cubic FeAl3N4 (space group P-43m, no. 215), temperature: 300 by Boltzmann equation in r2SCAN -> r2SCAN BTE mode-averaged phonon linewidth normalized by frequency at 300 K 0.25 %, fraction of the phonon thermal conductivity carried by interband tunneling at 300 K (r2SCAN BTE) 0.59 %
cubic RbBaSb (space group F-43m, no. 216) by Boltzmann equation in r2SCAN -> r2SCAN BTE mode-averaged phonon linewidth normalized by frequency at 300 K 36.40 %
orthorhombic RbAgCdTe2 (space group Pnma, no. 62) by Boltzmann equation in r2SCAN+rVV10 -> r2SCAN BTE mode-averaged phonon linewidth normalized by frequency at 300 K 8.15 %
rock-salt lithium chloride, temperature: 300 by Boltzmann equation in r2SCAN -> r2SCAN BTE mode-averaged phonon linewidth normalized by frequency at 300 K 20.20 %
monoclinic LiAg3Si2P4 (space group C2, no. 5), temperature: 300 by Boltzmann equation in r2SCAN -> r2SCAN BTE mode-averaged phonon linewidth normalized by frequency at 300 K 8.90 %
Ba3BiN (space group R-3m), temperature: 300 by Boltzmann equation in r2SCAN+rVV10 -> r2SCAN BTE mode-averaged phonon linewidth normalized by frequency at 300 K 9.08 %
Y4Mg3In14Sn3N24 (space group P3), temperature: 300, grain: 50 by Boltzmann equation in r2SCAN -> r2SCAN BTE mode-averaged phonon linewidth normalized by frequency at 300 K 0.60 %, fraction of the phonon thermal conductivity carried by interband tunneling at 300 K (r2SCAN BTE) 2.00 %, average lattice thermal conductivity at 300 K for a grain size of 50 nm (r2SCAN) 4.8 W/m-K
monoclinic Pb4MgSe5 (space group C2/m, no. 12), temperature: 300 by Boltzmann equation in r2SCAN+rVV10 -> r2SCAN BTE mode-averaged phonon linewidth normalized by frequency at 300 K 8.38 %
monoclinic strontium tellurite (space group C2/c, no. 15), temperature: 300 by Boltzmann equation in r2SCAN -> r2SCAN BTE mode-averaged phonon linewidth normalized by frequency at 300 K 7.86 %, fraction of the phonon thermal conductivity carried by interband tunneling at 300 K (r2SCAN BTE) 68.00 %
monoclinic Ag5Mn4Ga5CrTe15 (space group Cm, no. 8), temperature: 300 by Boltzmann equation in r2SCAN -> r2SCAN BTE mode-averaged phonon linewidth normalized by frequency at 300 K 2.55 %
rhombohedral Cu3ScSe3 (space group R-3, no. 148), temperature: 300 by Boltzmann equation in r2SCAN+rVV10 -> r2SCAN BTE mode-averaged phonon linewidth normalized by frequency at 300 K 10.29 %
hexagonal Nb2VMoSe6 (space group P6322, no. 182), temperature: 300 by Boltzmann equation in r2SCAN -> r2SCAN BTE mode-averaged phonon linewidth normalized by frequency at 300 K 0.50 %, fraction of the phonon thermal conductivity carried by interband tunneling at 300 K (r2SCAN BTE) 1.93 %
rhombohedral ZrTiRu3RhAlSi (space group R3m, no. 160), temperature: 300 by Boltzmann equation in r2SCAN -> r2SCAN BTE mode-averaged phonon linewidth normalized by frequency at 300 K 0.40 %, fraction of the phonon thermal conductivity carried by interband tunneling at 300 K (r2SCAN BTE) 1.00 %
AcP (space group P63/mmc), temperature: 300 by Boltzmann equation in r2SCAN -> r2SCAN BTE mode-averaged phonon linewidth normalized by frequency at 300 K 2.20 %, fraction of the phonon thermal conductivity carried by interband tunneling at 300 K (r2SCAN BTE) 5.00 %
rhombohedral Cs4RbInPb8 (space group R-3m, no. 166), temperature: 300 by Boltzmann equation in r2SCAN+rVV10 -> r2SCAN BTE mode-averaged phonon linewidth normalized by frequency at 300 K 9.26 %
triclinic Hg11ZnS12 (space group P1, no. 1), temperature: 300 by Boltzmann equation in r2SCAN -> r2SCAN BTE mode-averaged phonon linewidth normalized by frequency at 300 K 11.38 %
garnet-type La3Sc2Ga3O12, temperature: 300 by Boltzmann equation in r2SCAN -> r2SCAN BTE mode-averaged phonon linewidth normalized by frequency at 300 K 1.49 %
orthorhombic CsZnAuTe2 (space group Cmme, no. 67), temperature: 300 by Boltzmann equation in r2SCAN -> r2SCAN BTE mode-averaged phonon linewidth normalized by frequency at 300 K 9.97 %
hexagonal AlTa3S6 (space group P6322, no. 182), temperature: 300 by Boltzmann equation in r2SCAN -> r2SCAN BTE mode-averaged phonon linewidth normalized by frequency at 300 K 0.47 %, fraction of the phonon thermal conductivity carried by interband tunneling at 300 K (r2SCAN BTE) 1.17 %
orthorhombic Cs4Mg3Br4Cl6 (space group Cmce, no. 64) by Boltzmann equation in r2SCAN -> r2SCAN BTE mode-averaged phonon linewidth normalized by frequency at 300 K 10.39 %
cubic aluminum chloride (space group I4132, no. 214), temperature: 300 by Boltzmann equation in r2SCAN -> r2SCAN BTE mode-averaged phonon linewidth normalized by frequency at 300 K 2.41 %
ZnNi2O3 (space group P-3m1), temperature: 300 by Boltzmann equation in r2SCAN -> r2SCAN BTE mode-averaged phonon linewidth normalized by frequency at 300 K 2.80 %, fraction of the phonon thermal conductivity carried by interband tunneling at 300 K (r2SCAN BTE) 3.15 %
tetragonal CuHg2InS4 (space group I-42m, no. 121), temperature: 300 by Boltzmann equation in r2SCAN -> r2SCAN BTE mode-averaged phonon linewidth normalized by frequency at 300 K 4.00 %, fraction of the phonon thermal conductivity carried by interband tunneling at 300 K (r2SCAN BTE) 8.00 %
Ag3Ge5P6 (space group I-43m), temperature: 300 by Boltzmann equation in r2SCAN+rVV10 -> r2SCAN BTE mode-averaged phonon linewidth normalized by frequency at 300 K 5.31 %